compound	case	functional	remark	result
hydroxylated monoclinic HfO2(-111) slab carrying 2.3 terminal OH groups, 2.3 bridging OH groups and 2.3 H2O molecules per square nanometer of surface	surface O atom (bonded to 3 Hf, and to Ru of the adsorbate; 1.4 Å below the adsorbate-free surface's top heavy atom) beside intact adsorbed RuO4, surface coverage 0.76 nm⁻²	HSE06 ΔSCF on r²SCAN+rVV10 geometries	its lab check passed, but had no case like this; a bond of the surface opens	E_B(O 1s) (adsorbate-free surface E_vac = 0, calibrated to one experimental line) 535.14 eV; O 1s chemical shift referenced to the substrate's own O 1s line 0.41 eV
bare θ-TaN(0001), ending in Ta	O atom (in C6MoO6; bonded to C, and to 3 Ta of the surface; one of 2 alike) of reacted Mo(CO)6 (split into C5MoO5 (on Ta) and CO (on Ta)), surface coverage 1.12 nm⁻²	RPBE ΔSCF on r²SCAN+rVV10 geometries	its lab check passed, but had no case like this; the surface is metastable, as it has a lower form; other products may be lower	O 1s binding energy (referenced to the Fermi level, calibrated to one measured line) 532.52 eV